First-principles data

formula, system, theory, remark, result
clean TiN(100) surface, "reaction [C4H9S]* + TiI4 → I* + [C4H9S]TiI3 at a full inhibitor layer of butanethiol (bound by BuSH → C4H9S* + ½ H2; 5.6 per nm²), cell footprint 1.78 nm², gas pressure set to 10 Pa", transition-state theory on r²SCAN+rVV10, "not checked against measurements; from a constrained structure, not a true saddle; its electronic state is in doubt; the final products' energy is unknown; the reference layer relaxed to a lower form; the top may be a constrained point on the way into the layer; with estimated vibrations", "log10 of net reaction events per site per second at 250 °C, disregarding competing reactions -33.5; log10 of net reaction events per site per second at 400 °C, disregarding competing reactions -26.3; log10 of net reaction events per site per second at 550 °C, disregarding competing reactions -21.8"
"methylated amorphous SiO2 (a model of SiOCH), with 2.8 Si-CH3 and 1.4 OH per nm², carrying the product of O-H* + CoCp(CO)2 → O-Co(CO)2* + CpH", "reaction Co(CO)2* + H2 → Co(CO)(H2)* + CO (with the co-reactant's H-H bond parted), surface cell area 1.45 nm²", r²SCAN+rVV10, one patch of a glass that a learned potential made; the slab may have a lower form, bond distance of the new Co-H bond in the final state 1.42 Å
pristine Cu(100), "reaction Ru(tmm)(CO)3 → C7H5O3Ru* + H* (by C-H scission; Ru(tmm)(CO)3 = tricarbonyl(trimethylenemethane)ruthenium), surface cell area 1.01 nm²", rev-vdW-DF2//r²SCAN+rVV10, r2SCAN+rVV10 missed its lab check on barriers, transition-state energy referenced to the reactants at infinite separation 0.33 eV
a-HfO2 slab with 6.7 surface OH per nm², "inhibitor layer of benzoic acid (bound by PhCOOH + OH* → C7H5O2* + H2O), surface cell area 1.19 nm²", rev-vdW-DF2//r²SCAN+rVV10, r2SCAN+rVV10 missed its lab check on layers' densities and losses; one patch of a glass that a learned potential made, saturation coverage θ_sat (filled until no sites remain or further molecules gain over 1.0 eV less than the first) 5.0 molecules per nm²
bare Ru(0001), "tetrakis(dimethylamido)hafnium adsorbed on a full inhibitor layer of 1,2-ethanedithiol (bound by ethanedithiol → C2H5S2* + ½ H2; 3.2 per nm²), less one molecule per cell,, 1.57 nm² cell, gas at 10 Pa", transition-state theory on optB88-vdW//r²SCAN+rVV10, not checked against measurements; with estimated vibrations, "log10 of the equilibrium fractional coverage of the molecular (non-dissociated) precursor state at 250 °C, ignoring its reactions -3.8"
bare W(110), "MoCl5 adsorbed on a full inhibitor layer of FC6H4NH2 (bound by FC6H4NH2 → C6H5NF* + ½ H2; 2.7 per nm²), 1.48 nm² cell", r²SCAN+rVV10, "it binds more strongly between the inhibitors; the adsorbed precursor is ionized, so this holds only at about one per cell", shortest distance from the molecule's Cl to an inhibitor's H 2.49 Å; vertical distance of the precursor's Mo above the undisturbed layer's highest heavy atom 2.0 Å; net Bader charge of the adsorbed molecule -0.81 e